1. GeNiTa (Pnma): DFT (r2SCAN) cell volume per atom 14.0 Å^3/atom
2. Cu$_{2}$Se$_{4}$Sr (I4$_{1}$/a): PET-OMat-S (machine-learned potential) cell volume per atom 25.5 Å^3/atom